First-principles data

r2SCAN+rVV10 shifted to the HSE06 gap gives LuTe2Tl (space group R-3m, No. 166) a calculated absorption edge offset above Eg of 1.65 eV, a lowest photon energy with direct absorption coefficient α_dir ≥ 10 μm⁻¹ of 3.07 eV, a direct absorption coefficient at 589 nm of 0.00 per μm and a η_max of an ideal 0.5 μm thick solar cell (direct transitions only) of 3.2 %.
DFT (r2SCAN) predicts that Fe3TiV2 (space group P4/mmm, No. 123) has an interband part of Im ε(ω) at a photon energy of 0.5 eV of 57, an interband part of Im ε(ω) at a photon energy of 0.75 eV of 33, an interband part of Im ε(ω) at a photon energy of 1 eV of 28, an interband part of Im ε(ω) at a photon energy of 1.25 eV of 26, an interband part of Im ε(ω) at a photon energy of 1.5 eV of 24 and an interband part of Im ε(ω) at a photon energy of 2 eV of 18.